Computed values

In3S4 in Cmmm, -1% uniaxial strain along [010]; vdW-DF-cx; density of states within about 0.2 eV of the Fermi level: 0.139 states/eV per atom; uniaxial stress, positive in tension: -1.042 GPa
AsS in P63mc; rev-vdW-DF2 (remark: doubtful); density of states within about 0.2 eV of the Fermi level: 0.822 states/eV per atom
Ta2Cr in I4/mmm, No. 139; MS-PBEl; density of states within about 0.2 eV of the Fermi level: 1.099 states/eV per atom; mean Fermi velocity: 3.776 10⁵ m/s
Zr2NbSb in Ama2, No. 40; r2SCAN meta-GGA; density of states within about 0.2 eV of the Fermi level: 1.209 states/eV per atom
NbAu2Co in P4/mmm, No. 123; DFT-LDA; density of states within about 0.2 eV of the Fermi level: 1.502 states/eV per atom; mean Fermi velocity: 2.018 10⁵ m/s; spin polarisation near the Fermi level: 20.15 %; largest spin moment on one atom: 0.831 μB
W3Ru2Ni in P4/mmm, No. 123; HSE06 hybrid DFT; density of states within about 0.2 eV of the Fermi level: 0.624 states/eV per atom; shear modulus (Hill average): 131.7 GPa; Young's modulus (Hill average): 346.4 GPa; elastic constant C11: 563.7 GPa; elastic constant C12: 134.5 GPa; elastic constant C13: 249.3 GPa
Rb2VBr5 in I4mm, No. 107; DFT-LDA (remark: doubtful: the average over energy may be far from the value at the Fermi level itself, and can even change the other way); density of states within about 0.2 eV of the Fermi level: 0.905 states/eV per atom
MnOs6Ga in P-6m2, No. 187, constrained to the MnNi6Ga lattice; optB88-vdW; density of states within about 0.2 eV of the Fermi level: 0.818 states/eV per atom
TiTa5Ge3 in R3, No. 146, (0001) biaxial strain, ε = +1.6%; r2SCAN+SOC; density of states within about 0.2 eV of the Fermi level: 0.435 states/eV per atom
hexagonal close-packed lutetium, +1.5% uniaxial strain parallel to [11-20]; vdW-DF2; density of states within about 0.2 eV of the Fermi level: 1.786 states/eV per atom; mean Fermi velocity: 2.839 10⁵ m/s; energy relative to the unstrained cell: 1.471 meV/atom; uniaxial stress, positive in tension: 1.087 GPa
ZrVSi in P-62m, No. 189; HSE06 hybrid DFT; density of states within about 0.2 eV of the Fermi level: 0.378 states/eV per atom; spin polarisation near the Fermi level: -46.07 %; largest spin moment on one atom: 2.029 μB
Co2PtIr2Al3 in Pmm2, No. 25, constrained to the Co2PtNi2Al3 lattice; DFT (PBEsol); density of states within about 0.2 eV of the Fermi level: 0.733 states/eV per atom; spin polarisation near the Fermi level: -3.68 %; largest spin moment on one atom: 0.180 μB
MnIrCoSn in F-43m, No. 216; HSE12s; density of states within about 0.2 eV of the Fermi level: 0.358 states/eV per atom; spin polarisation near the Fermi level: -8.58 %; shear modulus (Hill average): 67.34 GPa; Young's modulus (Hill average): 174.9 GPa; elastic constant C11: 194.9 GPa; elastic constant C12: 119.7 GPa
Pd7Pb in Fm-3m, No. 225; DFT-LDA; density of states within about 0.2 eV of the Fermi level: 1.325 states/eV per atom
Pt7Cu in Fm-3m, No. 225; DFT (PBEsol); density of states within about 0.2 eV of the Fermi level: 1.179 states/eV per atom
PtV2S6 in C2/m, No. 12, at 6 GPa; HSE06+D3(BJ); density of states within about 0.2 eV of the Fermi level: 0.109 states/eV per atom
TiMo2Se6 in P3m1, +3.6% shear strain between [1-100] and [11-20]; GFN1-xTB (tight binding); density of states within about 0.2 eV of the Fermi level: 0.536 states/eV per atom; energy relative to the unstrained cell: 2.795 meV/atom; shear stress: 1.367 GPa
La2MnCo3P4 in P-4m2, No. 115; HISS; density of states within about 0.2 eV of the Fermi level: 0.260 states/eV per atom
L12 NbCo3 in Pm-3m, No. 221; DFT (PBEsol); density of states within about 0.2 eV of the Fermi level: 0.937 states/eV per atom; mean Fermi velocity: 2.697 10⁵ m/s
Ti3S4SeTe in P3m1, No. 156, at 2 GPa; GFN1-xTB (tight binding) (remark: doubtful: it relaxed to a cell whose proportions differ from the given one's by over 8%); density of states within about 0.2 eV of the Fermi level: 1.778 states/eV per atom
IrS2 in R-3m; DFT-LDA (remark: doubtful: the average over energy may be far from the value at the Fermi level itself, and can even change the other way); density of states within about 0.2 eV of the Fermi level: 0.821 states/eV per atom
Ti2ZnN in P63/mmc, +1.12% shear strain between [0001] and [11-20]; r2SCAN+rVV10; density of states within about 0.2 eV of the Fermi level: 0.492 states/eV per atom
SrFeHgGa2 in P4/mmm, No. 123; DFT (PBEsol) (remark: not the ground state; doubtful); density of states within about 0.2 eV of the Fermi level: 0.457 states/eV per atom
ScWF6 in Fm-3m, No. 225; r2SCAN meta-GGA; density of states within about 0.2 eV of the Fermi level: 1.465 states/eV per atom; shear modulus (Hill average): 28.49 GPa; Young's modulus (Hill average): 78.43 GPa; elastic constant C11: 266.8 GPa; elastic constant C12: 24.87 GPa; elastic constant C44: 3.85 GPa